At the r2SCAN level, a Ga atom (bonded to 4 O at 1.84 to 1.90 Å) in amorphous 1:1:4 indium-gallium-zinc oxide (defect-free, quenched sample 6) (remark: such values missed their lab check; a learned potential made the glass) shows a quadrupole coupling C_Q of ⁷¹Ga of 16.4 MHz and a field-gradient asymmetry η of 0.63.
At the r2SCAN level, an O atom (bonded to 1 In and 3 Ga; 3.37 Å from the defect) at an O vacancy holding one H (charge -1; as H on metal; the missing O was bonded to 1 In, 2 Ga and 1 Zn; nearest metals In at 1.6 Å, Ga at 2.0 Å, Ga at 2.1 Å, Zn at 2.7 Å and Ga at 3.5 Å) in amorphous In-Ga-Zn oxide (In:Ga:Zn = 2:3:1) (remark: such values missed their lab check; a learned potential made the glass; it may ionize in a larger cell; metals trap two of the electrons, and in HSE06 such forms are almost never as stable as charge +1; the sign means little, as η is near 1) shows a quadrupole coupling C_Q of ¹⁷O of 2.17 MHz and a field-gradient asymmetry η of 0.98.
According to r2SCAN with half a core hole, an O atom (neighbours Ga at 1.82 Å (which has 4 O), In at 2.13 Å (5 O), In at 2.15 Å (6 O)) in a-In-Ga-O (cation ratio In:Ga = 1:2) (defect-free, quenched sample 2, 1 eV broadening, energy scale calibrated to ZnO's measured peak) (remark: such values missed their lab check; a learned potential made the glass) has an onset of the O K-edge absorption (where the cross-section reaches 0.25 Mb) of 531.93 eV, a centroid of the O K-edge absorption (over 528 to 548 eV) of 538.86 eV, a peak energy of the O K-edge absorption (1st of 2 peaks) of 533.6 eV and a peak energy of the O K-edge absorption (2nd of 2 peaks) of 540.2 eV.
At the r2SCAN level, an O vacancy near the interface of amorphous SiO2 on β-Ga2O3(-201) (1.7 Å into the β-Ga2O3 from interface 2, at a site bonded to 3 Ga, Fermi level at the VBM of β-Ga2O3, against O2 molecules) (remark: one site in one model; includes a wider rearrangement of the stack; not checked against measurements) shows a formation energy (charge +1) of 2.01 eV.
According to HSE06 on r2SCAN geometries, an O atom (bonded to 2 In and 2 Zn; 2.60 Å from the defect) at interstitial H (charge -1; as H on metal; nearest metals Zn at 1.7 Å, In at 2.0 Å, Zn at 2.5 Å, Zn at 3.2 Å and In at 3.3 Å) in a-In-Zn-O (cation ratio In:Zn = 5:1) (remark: such values missed their lab check; a learned potential made the glass; usually not the lowest form at this charge) has a quadrupole coupling C_Q of ¹⁷O of -1.46 MHz.
According to r2SCAN + T-matrix and Boltzmann transport, Mn on Ga's site in wurtzite GaN (P63mc) (charge +2, 2 unpaired electrons, no free-carrier scattering, averaged over directions) (remark: this method missed its lab check on dopants that give free carriers; the defect's scattering is probably a little low; leaves out scattering by the defect's spin or reorientation; the change in the bonds probably reaches beyond the atoms calculated) has a threshold defect concentration (lowering the lattice thermal conductivity at 300 K by 10%) of 1.3e+19 cm⁻³ and a threshold defect concentration (lowering the lattice thermal conductivity at 300 K by 50%) of 2.9e+20 cm⁻³.
According to r2SCAN+rVV10, a gain peak (mostly the O-H stretch of weakly hydrogen-bonded OH bonded to Si; the lower in wavenumber of 2 such) in the infrared difference spectrum (after less before, reacting groups only, field normal to the surface, 20 cm-1 line width) of the step La-O-H* + HfCl4 → La-O-HfCl3* + HCl (earlier: LaCp3 binds at O-H and loses Cp as CpH, then H2O replaces the grafted group's Cp with OH, releasing CpH (twice)) on low-cristobalite SiO₂(101) (single-silanol coverage: 4.9 nm⁻²) (1.6 nm² cell) (remark: such values missed their lab check in r2SCAN+rVV10; other bonds also changed, which the equation doesn't show; the product may have lower forms) has a harmonic wavenumber of 3690 cm-1.
According to LAK on r2SCAN geometries, a Ga atom (bonded to 4 O and 1 H; to 4 O without the defect; 1.72 Å from the defect) at an O vacancy holding one H (charge -1; as H on metal; the missing O was bonded to 1 In, 1 Ga and 2 Zn; nearest metals In at 1.6 Å, Ga at 1.6 Å, Zn at 2.5 Å, Ga at 2.9 Å and Zn at 2.9 Å) in amorphous 1:1:2 indium-gallium-zinc oxide (remark: such values missed their lab check; a learned potential made the glass; metals trap two of the electrons, and in HSE06 such forms are almost never as stable as charge +1; the sign means little, as η is near 1) has a quadrupole coupling C_Q of ⁷¹Ga of 15.2 MHz.
At the rev-vdW-DF2 level, Rh(CH₂CHCH₂)(CO)₂* → Rh(CO)₂* + CH₂CHCH₂* on CO-precovered Rh(211) (7.5 CO/nm²) (1.07 nm² cell) (remark: this method missed its lab check on clean surfaces' barriers; the layer rearranges into a higher form than its reference, and a lower one may exist; it binds differently on the clean surface; the clean surface's value is doubtful) shows an energy of the transition state less that on the clean surface, both relative to the gas of 2.36 eV.
At the r2SCAN-D4/SMD//B3LYP-D4 with 12 explicit outer waters level, the reaction [TiCl(H₂O)₅]²⁺ ⇌ [TiCl(OH)(H₂O)₄]⁺ + H⁺ in aqueous solution (remark: the same calculation in ωB97M-V/SMD missed its lab check; the method's mean absolute error on like measurements is 2.6 log units) shows a pKa at 25 °C of -1.8.
At the rev-vdW-DF2 on r2SCAN+rVV10 geometries level, isolated Zr atom on a suspended pristine 1T-SnS₂ monolayer (remark: the same calculation in r2SCAN+rVV10 missed its lab check; may not be converged; a lower state that displaces an atom of the sheet isn't counted) shows a binding energy (at its deepest site, against the free atom, positive if bound) of 6.94 eV.
At the DD-r2SCAN level, a Zr–vacancy defect pair (Zr_Sc–V_O) in cubic scandium sesquioxide (in its lowest form at each charge) (remark: not checked against measurements) shows a relaxation volume (charge 0) of 1.9 Å³.